DFT results

compound & space group & measured & theory & remark & formation energy per atom [eV atom⁻¹] \\
\hline
Ba2TiSnO6 & P4/mmm & - & r²SCAN & - & -2.98 \\
BaSrHf₂O₆ & #123 & - & GGA-PBE & - & -3.39 \\
BiRuO3 & P4mm & - & GGA-PBEsol & doubtful: it includes the strain energy of another functional's geometry & -0.87 \\
Hg₄Te₃Se & #215 & - & PET-MAD-S 1.6 (machine-learned potential) & - & -0.22 \\
Pt₄PdNi₃Si₈ & #6 & - & GGA-PBE & doubtful: it includes the strain energy of another functional's geometry & -0.54 \\
CaFeSi2O6 & C2/c & formation enthalpy -2843.4 kJ/mol, or -2.947 eV/atom (hedenbergite, 298.15 K) & PBE+U & - & -3.02 \\
AuGaNCl & #160 & - & r²SCAN & - & 0.02 \\
NbMo₂ReS₈ & #187 & - & DFT-LDA & - & -1.14 \\
NaBiF₄ & #166 & - & GGA-PBE & - & -2.50 \\
MgZnSn₂O₆ & #146 & - & MACE-MPA-0+D3(BJ) (machine-learned potential) & - & -2.05 \\
Zn₇S₄Se₃ & #160 & - & GGA-PBE & - & -0.78 \\
HfTi₃O₈ & #12 & - & LAK & doubtful: it includes the strain energy of another functional's geometry & -3.52 \\
CoPtNi₆Si₈ & #6 & - & MACE-MPA-0 (machine-learned potential) & - & -0.53 \\
TaMoS₃Se & #156 & - & PBE+D3(BJ) & - & -1.00 \\
Ti₃CoPd₂Ge₃ & #38 & - & optB88-vdW & doubtful: it includes the strain energy of another functional's geometry & -0.63 \\
PbPtF₆ & #166 & - & GGA-PBEsol & - & -1.77 \\
Hf₂NbC₃ & #164 & - & SevenNet-0 (machine-learned potential) & - & -0.87 \\
Bi₂RuScO₆ & #146 & - & MACE-MPA-0 (machine-learned potential) & - & -1.78 \\
Si₃GeSn₂ & #156 & - & SCAN & - & 0.19 \\
Hf2GeSiO8 & I-4 & - & WC & - & -2.97 \\
HfSi₇C₈ & #156 & - & AM05 & doubtful: it includes the strain energy of another functional's geometry & -0.17 \\
Ga₃Al₅N₈ & #8 & - & GGA-PBE & doubtful: it includes the strain energy of another functional's geometry & -1.17 \\
LaScO₃ & #156 & - & GGA-PBE & doubtful: it includes the strain energy of another functional's geometry & -3.30 \\
Mg7SSe6 & Imm2 & - & GGA-PBEsol & - & -1.24 \\